Q: What does r2SCAN give for an O atom (bonded to 3 In and 1 Ga; 3.85 Å from the defect) at an O vacancy (charge +2; the missing O was bonded to 1 In and 3 Zn; nearest metals Zn at 2.0 Å, Zn at 2.1 Å, In at 2.3 Å, Zn at 2.6 Å and In at 3.2 Å) in InGaZnO₄ in the amorphous phase (remark: such values missed their lab check; a learned potential made the glass)?
A: The ¹⁷O quadrupole coupling constant (C_Q) is 2.35 MHz and the EFG tensor asymmetry is 0.21.